compound; system; theory; remark; energy of the transition state less that on the clean surface, both relative to the gas [eV]
reaction Ru(EtCp)(dmpd)* → Ru(EtCp)* + dmpd* on Ru(10-15) precovered with 5.9 O per nm²; 1.69 nm² cell, dmpd: 2,4-dimethylpentadienyl; r2SCAN+rVV10//rev-vdW-DF2; "the same calculation in rev-vdW-DF2 missed its lab check on clean surfaces' barriers; the barrier may be far too high, as the path may not begin at the reactant's lowest pose; the layer rearranges into a higher form than its reference, and a lower one may exist; the search may have missed a lower arrangement of the layer; the clean surface was searched harder than the layer"; 1.88
the reaction Ir(MeCp)(cod)* → Ir(MeCp)* + cod* on Ir(111) precovered with 1.2 (MeCp) per nm²; 1.61 nm² cell, cod: 1,5-cyclooctadiene; RPBE//rev-vdW-DF2; "a lower path, on which other bonds change too, may exist; DFT didn't follow the whole path; it binds differently on the clean surface; the clean surface's value is doubtful"; 0.88